Calculations on CoPt2 [P-62m] with MEAM (force field) yield a volume per atom of 14.1 Å3/atom.